Simulation summary

SrNaAs (P4/nmm, #129) was studied in DFT (PBE), where its heat of formation equals -0.9 eV atom⁻¹.
Bi₂TeSe₂ (R-3m, #166) was studied in r2SCAN+D4, where its heat of formation equals -0.4 eV atom⁻¹.
CaY3N3 (Pm-3m) was studied in r2SCAN meta-GGA, where its heat of formation equals -1.3 eV atom⁻¹.
CrMn₃S₄ (Pm, #6) was studied in r2SCAN+rVV10, where its heat of formation equals -1.0 eV atom⁻¹.
BiSnAsTe (R-3m, #166) was studied in r2SCAN+rVV10, where its heat of formation equals -0.1 eV atom⁻¹.
Cr₃K₄O₆Cl₇ (P-1, #2) was studied in r2SCAN meta-GGA, where its heat of formation equals -1.8 eV atom⁻¹.
When Dy2O3 (Ia-3) is measured, the formation enthalpy is -446.8 kcal/mol (298 K). Within r2SCAN meta-GGA, Dy₂O₃ (R-3, #148) is found to have a heat of formation of -3.8 eV atom⁻¹.
PdNb₃B₆ (Amm2, #38) was studied in r2SCAN meta-GGA, where its heat of formation equals -0.6 eV atom⁻¹.
Within DFT (PBE), Ba3SiO4Te (P3m1) is found to have a heat of formation of -2.6 eV atom⁻¹.
Within DFT (PBE), CuNaK₂Ge₄ (Pmmn, #59) is found to have a heat of formation of -0.2 eV atom⁻¹.
Experiment gives LiBF4 (P3121) a formation enthalpy of -1838.4 kJ/mol (298 K). LiBF₄ (Cmcm, #63) was studied in r2SCAN meta-GGA, where its heat of formation equals -3.2 eV atom⁻¹.
Zr2NiAs2 (P63/mmc) was studied in r2SCAN meta-GGA, where its heat of formation equals -1.1 eV atom⁻¹.